Simulation summary

1. PbGe in P3m1, (11-20) surface, 7.8 Å film: PET-OMAD-S (machine-learned potential) surface energy 0.41 J/m2
2. ordered Si0.5Sn0.5 (11-20) surface in R-3m, No. 166, 8.5 Å thick hydrogen-passivated film: PW91 ionization energy 4.46 eV
3. NiCu5 (100) surface in C2/m, No. 12, t_film = 4.1 Å: GGA-PBEsol calculated band gap 0.00 eV
4. InGaSe2 in P-3m1, sheet, 1 layer: r2SCAN+D3(BJ) (remark: doubtful) ionization energy 6.30 eV
5. ordered Sn0.5Si0.5O2 (010) surface in P2_12_12, No. 18, t_film = 7.4 Å: LDA (remark: doubtful: it includes the strain energy of another functional's geometry) surface energy 1.39 J/m2
6. MgGeO3 in C2/m, No. 12: GGA-PBEsol mean electron mass 0.31 m_e
7. Cs2PtC2 in P-3m1, No. 164: GGA-PBE mean electronic relative permittivity 6.847
8. orthorhombic CrB (001) surface, t_film = 21.7 Å: GGA-PBEsol work function 4.82 eV; vs experimental value: CrB (Cmcm): work function = 3.03 eV (298 K)
9. Sn3CSi12 in P3m1, No. 156: GFN1-xTB (tight binding) volume 21.3 Å³/atom
10. Ge2Bi2SeTe4 in Cm, No. 8: GGA-PBEsol volume 30.5 Å³/atom
11. Sc4Zr2TiO12 in R-3, No. 148: rigid-ion Morse (force field) volume 11.7 Å³/atom
12. ordered Sn0.5Ge0.5S2 in I4_1/a, No. 88, sheet, 1L nanosheet: r2SCAN+D3(BJ) cleavage energy 0.28 J/m2
13. Hf2TiNb3N6 in P3m1, No. 156, neutral v_N (site 3 of 6), 48-atom cell, μ_i = μ_i(pure element): r²SCAN defect formation energy 3.22 eV
14. rock salt CdO: HSE (remark: doubtful: the step to a band edge, which was taken from another method's bands, may not hold here) calculated smallest direct gap 1.941 eV; vs experimental value: smallest direct gap = 2.29 eV (polycrystal, Burstein-shifted, degenerate n-type, 0.9-1.6e20 electrons per cm3, photocurrent quantum-yield spectra)
15. Ge2Sc2Se2Te3 (010) surface in Cm, No. 8, t_film = 8.5 Å: GGA-PBEsol mean distance to the nearest neighbour 2.679 Å, distance between the film's outermost nuclei 6.581 Å, shortest distance between two atoms 2.515 Å
16. PbSb2Te4 in R-3m, sheet, 1 layer: r2SCAN+rVV10 electron affinity 4.26 eV
17. InGa2Al2As5 in R3m, (11-20) surface, 4.1 Å film: LDA electron affinity 3.77 eV
18. Hf2CN in R-3m, No. 166: r²SCAN volume 12.0 Å³/atom
19. Ta3NbC4 in P4/mmm, neutral Ta vacancy (site 2 of 2), 32-atom cell, from the pure elements: GGA-PBE defect formation energy 4.27 eV
20. SnSi4Ge2C3 in Imm2, No. 44: revPBE (remark: doubtful: it includes the strain energy of another functional's geometry) energy of formation 0.40 eV/atom
21. ordered Cd0.6Hg0.4S0.8Se0.2 (11-20) surface in R3m, No. 160, t_film = 8.5 Å: PBE0 electron affinity 4.06 eV
22. low quartz (SiO2), Sb_Si, 11.1% Sb doping: GGA-PBEsol net spin moment of the cell 1 μB, largest spin moment on one atom 0.216 μB
23. PbHCl (11-20) surface in P6_3/mmc, No. 194, t_film = 3.9 Å: GGA-PBEsol electron affinity 3.80 eV
24. ordered Sn0.5Ge0.5O2 in Pmn2_1, No. 31, Bi_Sn, 1 out of 4: mBJ (remark: doubtful: the moment doesn't fit the electron count, so bands are partly filled on this k-mesh) net spin moment of the cell 0.875 μB, largest spin moment on one atom 0.148 μB